DFT results

At the PBEsol level, a (112̄0)-oriented surface of TaHfN₂ [P6̄m2, No. 187] (4.5 Å film) shows a work function of 4.01 eV.